Calculated properties

1. gas-phase ion-pair formation e⁻ + Re(OMe) → Re⁺ + OCH3⁻ + e⁻: r²SCAN-D4//ωB97X-D3(BJ) (remark: not checked against measurements) thermochemical threshold energy at 0 K 8.95 eV
2. one Y atom on free-standing monolayer h-BN with a single B vacancy whose 3 rim atoms are replaced by O: RPBE on r²SCAN+rVV10 geometries (remark: not checked against measurements) barrier to pass through the sheet from where it lands 1.81 eV
3. polar orthorhombic (Pca21) Hf0.5Zr0.5O2 with Y on 6.25% of the cation sites and compensating vacancies on 1.56% of the O sites, (111) film at +1% biaxial strain, one quasi-random Hf15Zr15Y2O63 cell, single domain, axis 1 the long one and 3 along the polarization as counted from fluorite: r²SCAN+rVV10 (remark: not checked against measurements) elastic constant C11 346 GPa, elastic constant C22 379 GPa, elastic constant C33 376 GPa, elastic constant C23 121 GPa, elastic constant C13 102 GPa, elastic constant C12 133 GPa
4. diamond cubic Si (space group Fd-3m), Bi on Si's site, in its lowest form at each charge: HSE06 isotropic principal value of the elastic dipole (positive if it expands the crystal) (charge +1, Fermi level at the valence band top) 9.4 eV
5. cubic Ta (space group Im-3m), interstitial fluorine: r2SCAN (remark: not checked against measurements) formation energy relative to that of F's most stable site 0.00 eV
6. free-standing ZrO2 slab (parent phase: monoclinic P21/c, orientation: (110), cation layers: 8), with 3 H2O taken up on each face per 39 Å² cell: LDA on r²SCAN+rVV10 geometries (remark: not checked against measurements; sensitive to the arrangement of H) magnitude of the difference between its faces' vacuum levels 0.01 eV
7. amorphous InGaZnO4 (cooled at 3 K/ps), In atom (bonded to 6 O at 2.09 to 2.28 Å), defect-free, quenched sample 7: HSE06 on r²SCAN geometries (remark: such values missed their lab check, which had only other elements; a learned potential made the glass) quadrupole coupling C_Q of ¹¹⁵In -179 MHz
8. Mo3Si (space group Pm-3n), interstitial Si: r²SCAN + defect scattering theory (remark: not checked against measurements; a host atom left its site as it relaxed) residual resistivity in the dilute limit 31.2 μΩ cm per at.%
9. polar orthorhombic (Pca21) Hf0.5Zr0.5O2 with Ce on 6.25% of the cation sites, stress-free, one quasi-random Hf15Zr15Ce2O64 cell, uniform polarization reversal through the tetragonal structure: PBEsol (remark: not checked against measurements) switching barrier 47.3 meV per formula unit, energy of the reversed state relative to the start, with the dopants left in place 2.8 meV per formula unit, spontaneous polarization (half the charge switched along c) 51.8 μC/cm²
10. MgO (space group Fm-3m), vacancy of Mg, charge 0, spin 1, about D4h symmetry, nucleus: O with 5 Mg at 2.01 to 2.06 Å, 3.05 Å from the atom with the most spin, mean of 4 alike: DD-PBE0 on HSE06 geometries (remark: HSE06, which gave the structure, may spread the hole too far; the sign means little, as η is near 1) quadrupole coupling eQVzz/h of ¹⁷O 0.86 MHz
11. aqueous cleavage of the Si-Si bond of Si(BH3⁻)(SiH3)(OH)-SiH3 (a cluster model of silicon with boron) by water, 3 further explicit waters, in pure water, direct path with no adduct: r²SCAN-D4/SMD//B3LYP-D4 (remark: this method missed its lab check) Gibbs energy of the reactant complex relative to the separated reactants (25 °C) 11.9 kJ/mol, Gibbs energy of the first transition state relative to the separated reactants (Si-O forms and Si-Si breaks, 25 °C) 113.3 kJ/mol, Gibbs energy of the intermediate relative to the separated reactants (with the bond broken and a new group on the center, 25 °C) 88.4 kJ/mol, Gibbs energy of the product complex relative to the separated reactants (25 °C) -70.1 kJ/mol
12. monoclinic ZrO2 of space group P21/c doped with Al at a 6.25% cation-site fraction and F at a 3.12% anion-site fraction, stress-free, one quasi-random Zr30Al2O62F2 cell: r²SCAN+rVV10 (remark: not checked against measurements) energy relative to the polar Pca21 phase -32.6 meV per formula unit
13. bare Mo(110) surface, 2,2,6,6-tetramethyl-3,5-heptanedione (enol) adsorbed, 1.54 nm² cell, gas at 10 Pa: transition-state theory on optB88-vdW//r²SCAN+rVV10 (remark: not checked against measurements) log10 of the equilibrium fractional coverage by the intact molecule, ignoring reactions (250 °C) 0.0
14. amorphous oxide of Ga and Zn in the atomic ratio 1:5, Zn atom (with a share of the trapped electrons; neighbours O at 1.93 and 1.98 Å; nearest metal Zn at 2.53 Å; 1.45 Å from the defect) at an O vacancy (charge 0; the missing O was bonded to 4 Zn; nearest metals Zn at 1.5 Å, Zn at 1.7 Å, Zn at 2.0 Å, Zn at 2.1 Å and Zn at 2.8 Å): LAK on r²SCAN geometries (remark: such values missed their lab check; a learned potential made the glass) quadrupole coupling C_Q of ⁶⁷Zn 36.5 MHz, field-gradient asymmetry η 0.24
15. α-quartz SiO2(0001) with 9.7 geminal silanols per nm², ordered monolayer of the aminosilane C15H35NSi (O-H* + R-SiMe2(NMe2) → O-SiMe2R* + HNMe2, R = undecyl), 3.25 molecules per nm², 2 per cell: BEEF-vdW on rev-vdW-DF2 geometries (remark: this kind of calculation missed its lab check; such changes were mostly too negative) change in work function on coating (the step in the vacuum level, with no band bending) -1.32 eV
16. [Cr(HO2)3(H2O)3](aq), octahedral, quartet, ligand bound by 3 O, protonated at O ×3; ligand, in any protonation state: peroxide: ωB97M-V/SMD//B3LYP-D4 with no outer waters intrinsic atomic orbital charge on Cr 1.45 e, mean intrinsic atomic orbital charge per HO2 ligand -0.58 e, mean intrinsic atomic orbital charge per water ligand 0.10 e, intrinsic atomic orbital charge on the most positive H 0.433 e, spin population on Cr 2.93
17. La-doped wurtzite AlN with La on 33.3% of cation sites, (0001) film at +3% biaxial strain, one quasi-random Al32La16N48 cell: LDA (remark: not checked against measurements) lattice constant a 3.448 Å, lattice constant c 5.207 Å
18. bare RuAl(110), surface Ru atom (bonded to 6 Al and 4 Ru, and to S of the adsorbate; 0.1 Å above the adsorbate-free surface's top heavy atom) beside reacted EtSH (split into C2H5S (on Ru) and H (on Ru)), coverage 1.00 per nm²: r²SCAN+rVV10 (remark: other products may be lower) shortest bond length Ru-Al 2.57 Å, longest bond length Ru-Al 2.71 Å, shortest bond length Ru-Ru 2.96 Å, longest bond length Ru-Ru 3.09 Å, bond length Ru-S (to the adsorbate) 2.29 Å
19. elementary step CCHCHCHCC* + * → CCHCHCHC* + C* on Ir(211): optB88-vdW//rev-vdW-DF2 (remark: not checked against measurements) reaction energy (each species adsorbed separately) -0.22 eV
20. Cu4 cluster adsorbed on clean alpha-MoO3(010), lowest form found, unreacted with the surface: r²SCAN+rVV10 (remark: this method missed its lab check; may include a change of the surface itself) energy per atom relative to the bulk metal 0.99 eV, binding energy per atom against free atoms (positive if bound) 3.15 eV, energy to split into adsorbed clusters of 2 and 2 atoms -0.02 eV
21. HfO2:Al (Pca2₁, 6.25% cation-site substitution, 1.56% of O sites vacant for charge balance), (001) film at +2% biaxial strain, one quasi-random Hf30Al2O63 cell: r²SCAN+rVV10 volume per cation site 33.81 Å³, mean polar displacement of the anions from their fluorite sites 0.216 Å, mean in-plane stress (positive if tensile) 7.7 GPa
22. bare (010) surface of NiSi (space group Pnma, b < a and b < c), surface Si atom (bonded to 4 Ni and Si, and to Cl of the adsorbate; level with the adsorbate-free surface's top heavy atom) beside intact adsorbed AlMe2Cl, coverage 0.89 per nm²: PBEsol ΔSCF on r²SCAN+rVV10 geometries (remark: its lab check passed, but had no case like this; the thin slab distorts; the surface is metastable, as it has a lower form; at best metastable, as a reacted form is lower) core-level Si 2p3/2 binding energy (from the Fermi level, calibrated to one measured line) 100.35 eV, core-level Si 2p3/2 binding-energy shift (relative to the substrate's own line) 0.59 eV
23. one tungsten atom on an unsupported 1T-phase PtS2 monolayer with one sulfur vacancy on the upper side: HSE06+rVV10 on r²SCAN+rVV10 geometries (remark: the same calculation in r2SCAN+rVV10 missed its lab check) energy relative to the free atom (at the transition state for passing through) -2.47 eV
24. bare monoclinic HfO2(-111), ordered monolayer of the thiol C2H6S (R-SH → RS* + H*, R = ethyl, H* on a surface anion), 4.58 molecules per nm², 2 per cell: rev-vdW-DF2 (remark: this kind of calculation missed its lab check; protons moved, so the layer isn't quite the equation's product) monolayer thickness (from the uncoated surface's top atom to the molecules', not counting H) 3.8 Å